Calculated properties

An In atom (bonded to 6 O at 2.12 to 2.24 Å) in amorphous InGaZnO₄ quenched at 3 K/ps (no defects, quench #4) was studied in HSE06 on r²SCAN geometries (remark: such values missed their lab check, which had only other elements; a learned potential made the glass), where its ¹¹⁵In quadrupolar coupling constant C_Q equals 110 MHz.